Simulation summary

With DFT-r2SCAN, we obtain for Sr2RhRuO6 [C2/m, #12] a nearest neighbours (Ru–O) of 1.96 Å, a nearest neighbours (Rh–O) of 2.02 Å and a nearest neighbours (Sr–O) of 2.46 Å.
Calculations on melilite-type Sr2MgGe2O7 with DFT-r2SCAN yield an electron mass (in the ab plane) of 0.43 m_e and an electron mass (along c) of 0.44 m_e.
With DFT-r2SCAN, we obtain for ScRu2Sn [P4/mmm] a formation energy of -0.54 eV/atom.
Calculations on Y2CoNi3 [R-3m, #166] with DFT-r2SCAN yield a log moment slope with log volume of 2.19 and a hydrostatic bulk modulus of 118 GPa.
With DFT-r2SCAN, we obtain for Sr3W2O9 [C2/c] an elastic constant (C46) of 10.6 GPa.
Calculations on Li2Cr2O7·2H2O [C2/c] with r2SCAN shifted to the HSE06 gap yield a refractive index at 589 nm (at 33° from c) of 1.88, a refractive index at 589 nm (along b) of 1.99 and a refractive index at 589 nm (at 27° from a) of 2.06.
With DFT-r2SCAN, we obtain for Y3NS3 [Pnma, #62] a field gradient Vzz (N) of 1.15 ×10²¹ V/m², a field gradient's asymmetry (N) of 0.79, a quadrupole coupling size (N) of 0.567 MHz and a highest NQR line (N) of 0.537 MHz.
With DFT-r2SCAN, we obtain for MnZr2TiS6 [R3] a field gradient Vzz (Mn) of -0.36 ×10²¹ V/m², a field gradient's asymmetry (Mn) of 0.45, a quadrupole coupling size (Mn) of 2.88 MHz, a highest NQR line (Mn) of 0.834 MHz, a field gradient Vzz (Ti) of -3.83 ×10²¹ V/m² and a field gradient's asymmetry (Ti) of 0.35.
Calculations on TmZnSn2 [P4/nmm, #129] with DFT-r2SCAN yield a states at the Fermi level per eV per atom of its element (Tm 5d) of 0.60, a states at the Fermi level per eV per atom of its element (Zn 3d) of 0.011, a states at the Fermi level per eV per atom of its element (Sn 5s) of 0.043 and a states at the Fermi level per eV per atom of its element (Sn 5p) of 0.34.
With DFT-r2SCAN, we obtain for RbScF4 [Cmcm, #63] a calculated least direct gap of 6.81 eV.
Calculations on NaCuTiSeS2 [Cmcm, #63] with DFT-r2SCAN yield a formation energy of -1.16 eV/atom.
Calculations on CsAg2BiS3 [P21/c, #14] with r2SCAN shifted to the HSE06 gap + spin-orbit coupling yield a calculated onset above band gap of 0.35 eV, an onset of direct absorption at 10 per μm of 2.14 eV, a direct absorption at 589 nm of 9.2 per μm and an efficiency of an ideal solar cell 0.5 μm thick by direct absorption of 22.9 %.
Calculations on Fr2BaNb2O7 [C2/m] with DFT-r2SCAN yield a field gradient Vzz (Nb) of -11.6 ×10²¹ V/m², a field gradient's asymmetry (Nb) of 0.15, a quadrupole coupling size (Nb) of 90.0 MHz and a highest NQR line (Nb) of 15.0 MHz.
Calculations on Zr2V3Co [R-3m, #166] with DFT-r2SCAN yield a quadrupole coupling size (V) of 0.803 MHz, a highest NQR line (V) of 0.162 MHz, a field gradient Vzz (Co) of -1.27 ×10²¹ V/m², a field gradient's asymmetry (Co) of 0.00, a quadrupole coupling size (Co) of 12.9 MHz and a highest NQR line (Co) of 2.77 MHz.
Calculations on AuCr2Se4 [Fd-3m, #227] with DFT-r2SCAN yield a sizes of spin moments (with spin-orbit coupling, Cr) of 2.90 μB, a sizes of spin moments (with spin-orbit coupling, Se) of 0.16 μB and a net spin moment (with spin-orbit coupling) of 5.42 μB per formula unit.
Calculations on Y8GeSe3S4 [R-3m, #166] with DFT-r2SCAN yield a band centre from the Fermi level (filled shells, Se 4p) of -4.97 eV, an electrons per atom (filled shells, S 3p) of 4.6 and a band centre from the Fermi level (filled shells, S 3p) of -5.55 eV.